Calculations on an O atom (bonded to 1 In, 1 Ga and 3 Zn; 2.63 Å from the defect) at interstitial H (charge -1; as H on metal; nearest metals Zn at 1.7 Å, Zn at 1.8 Å, In at 2.2 Å, Zn at 2.5 Å and In at 3.2 Å) in amorphous InGaZnO4 with r²SCAN (remark: such values missed their lab check; a learned potential made the glass; usually not the lowest form at this charge) yield a ¹⁷O quadrupolar coupling constant C_Q of -2.44 MHz and an EFG asymmetry parameter η of 0.89.